According to r2SCAN, interstitial Fe (Fe_i) diffusion in hexagonal Pd2Si [P-62m, #189] has a Bader charge on Fe in the most stable configuration of 0.54 e, a magnetic moment of Fe in the lowest-energy state of 3.13 μ_B, a relaxation volume in the lowest-energy state of 14.7 Å³, a d_min(Fe-Si) in the lowest-energy configuration of 2.45 Å and a d_min(Fe-Pd) in the lowest-energy configuration of 2.46 Å.
According to r²SCAN+rVV10, the etch step (*Ge)2(*GeH)Ge(SH) + HF(g) → (*Ge)2GeF(SH) + *GeH2 (HF breaking the Ge-Ge dimer bond) on (2×1)-reconstructed Ge(100) with SH/H-capped dimers (one of each per dimer), every SH on the same side of the row (starting bond lengths at the Ge site: S 2.26, Ge 2.45, Ge 2.46, Ge 2.50 Å, 1.28 nm² cell) has a length of the newly formed Ge-F bond in the product of 1.78 Å and a length of the newly formed Ge-H bond in the product of 1.52 Å.
According to PBE0-D3(BJ)//ωB97X-D3(BJ), gaseous La(allyl)3 (name: tris(allyl)lanthanum) (remark: not checked against measurements) has an ionization energy without geometry relaxation of 6.98 eV, an adiabatic ionization potential of 6.73 eV, an adiabatic electron affinity of 0.40 eV and a VDE of the anion of 0.50 eV.
According to rev-vdW-DF2, SiHCl2 adsorbed on Si-terminated Mo3Si(110) precovered with 14.8 F per nm² (A = 1.35 nm²) (remark: the surface itself rearranges; the layer rearranges into a higher form than its reference, and a lower one may exist; the layer has a lower arrangement that the search missed; may include a further rebuilding of the surface) has a shortest bond from adsorbate Si to surface Si of 2.35 Å, a minimum bond length from adsorbed-species chlorine to surface molybdenum of 2.62 Å, a longest intra-adsorbate Cl-Si bond length of 2.18 Å and an intra-adsorbate Si–H bond length of 1.48 Å.
At the HSE06 level, a Zn atom occupying a B lattice site in cubic BAs (lowest-energy structure taken separately for each charge) (remark: a charge isn't stable at this strain; not checked against measurements) shows an ε(0/-1) − E_VBM at +2% (001) biaxial strain, lowest-energy orientation of -0.049 eV.
At the HSE06 level, Ba on Li's site in ferroelectric LiNbO3 [R3c] (remark: this method missed its lab check on levels) shows a full width at half maximum of the emission band at room temperature for hole capture at charge 0 of 0.45 eV.
At the rev-vdW-DF2 level, the reaction Al(CH3)2Cl* → Al(CH3)Cl* + CH3* on Al-terminated γ-TiAl(110) precovered with 6.6 I per nm² (1.37 nm² cell) (remark: this method missed its lab check on clean surfaces' barriers; the surface itself rearranges; the layer rearranges into a higher form than its reference, and a lower one may exist; an adsorbed state may be short-lived; the saddle has no imaginary mode on a rigid slab; may include a further rebuilding of the surface) shows a forward barrier E_a,fwd, referenced to the adsorbed reactant of 1.98 eV.
According to ωB97M-V/SMD//B3LYP-D4, Si cluster model Si(SiH3)3-H undergoing Si-H oxidation by aqueous HO2⁻ (6 additional explicit water molecules, 1 M etchant, single-step oxidation) (remark: this method missed its lab check; the change with temperature is unreliable; probably too high, as this functional overestimates saddles with a long O-O bond) has an overall free-energy barrier ΔG‡ (80 °C, largest climb from the reactants or any earlier minimum) of 111.4 kJ/mol and a log10 of the pseudo-first-order Eyring rate constant per bond in s⁻¹ at 80 °C and 1 mol/L etchant of -3.6.
At the PBE0-D3(BJ)/SMD//B3LYP-D4 with 12 explicit outer waters level, the uptake of one C7H5NO4 molecule by [Hf(OH)4(H2O)2](aq) to produce [Hf(C7H3NO4)(OH)2(H2O)2](aq) with loss of 2 H2O (ligand, in any protonation state: dipicolinate) (remark: not checked against measurements, and ωB97M-V/SMD's mean absolute error on binding constants is 2.5 log units) shows a decadic logarithm of K_eq at 25 °C of 20.2.
At the r²SCAN + Kubo-Greenwood on PBEsol geometries level, a-Ni48Al12N40 (melt-quenched, ferromagnetic initial moments, static lattice) (remark: the same calculation in PBEsol missed its lab check on glasses; the true value may be far higher, owing to localization; some light atoms bonded to each other; partly a metal with trapped N2 molecules; its elements have begun to separate, so it may depend on the cell's size; not fully relaxed; this functional tends to overestimate metals' moments; a learned potential made the glass) shows a residual resistivity of the spin channel parallel to the starting moments of 760 μΩ-cm and a residual resistivity for spin opposite the initial magnetization, that channel alone of 680 μΩ-cm.
According to LAK on r²SCAN geometries, a Ga atom (with a share of the trapped electrons; neighbours O at 1.91, 1.91 and 1.94 Å; nearest metal Ga at 2.49 Å; 1.78 Å from the defect) at an O vacancy holding one H (charge -1; as H on metal; the missing O was bonded to 2 Ga and 1 Zn; nearest metals Ga at 1.2 Å, Ga at 1.8 Å, Zn at 2.1 Å, Ga at 3.4 Å and Ga at 3.7 Å) in a-GaZnO (Ga:Zn = 1:1) (remark: such values missed their lab check; a learned potential made the glass; metals trap two of the electrons) has a ⁷¹Ga quadrupolar coupling constant C_Q of -22.9 MHz and an asymmetry parameter of the nuclear quadrupole interaction of 0.45.
At the HSE06 level, Mn on Si's site in zinc-blende SiGe [F-43m] (an ordered alloy, charge -1, spin 2, about Cs symmetry, nucleus: Si with 4 Ge at 2.37 to 2.41 Å, 3.95 Å from the atom with the most spin, mean of 3 alike) (remark: may be spin-contaminated; the isotropic part lacks core polarization) shows a ²⁹Si principal hyperfine coupling constant (smallest in magnitude) of -5.31 MHz, a median-magnitude eigenvalue of A(²⁹Si) of -5.47 MHz and a largest-magnitude principal component of A(²⁹Si) of -6.85 MHz.
According to HSE06, a W interstitial in tellurobismuthite (Bi2Te3) (Δμ_i = 0 for all elements, relative to the elemental phases) (remark: a lower state may be missing; a hybrid suits this metal reservoir poorly; not checked against measurements) has a defect formation energy at mid-gap of 2.44 eV, a q minimizing the formation energy E_f(q) at E_F = E_g/2 above the VBM of 3 e, a formation energy at the VBM for charge state +3 of 1.14 eV and a formation energy at the VBM for charge state 0 of 3.46 eV.
At the RPBE ΔSCF on r²SCAN+rVV10 geometries level, a Cl atom (in Cl2Nb; bonded to Nb, and to Mo of the surface; one of 2 alike) of reacted NbCl5 (split into Cl2Nb (on Mo) and 3 × Cl (on Mo)) on bare Mo(110) (coverage 0.89 per nm²) (remark: not checked against measurements; other products may be lower) shows a ΔE_B(Cl 2p3/2) + Φ(adsorbate-free surface), relative to the average over 5 Cl bonded to Nb in gaseous NbCl5 of -2.26 eV.
According to HSE06, a vanadium atom occupying a Si lattice site in sinoite (Si2N2O) (total magnetic moment 0 μB for q = +1 and 1 μB for q = 0) has a total mass-weighted distortion ΔQ (+1/0) of 1.37 amu^½ Å and a maximum ionic displacement between the +1 and 0 charge states of 0.17 Å.
At the PBEsol level, SnS-type SiGeS2 monolayer, SiS side up and GeS side down (in a form that is relaxed from a start with the two planes slid opposite ways, and the metals close together between the chalcogens, on the polar form's lattice) (remark: not checked against measurements; the gap closes away from the polar form, so it's sensitive to the k-mesh) shows an energy difference ΔE relative to the polar phase of -410.51 meV per 4-atom cell.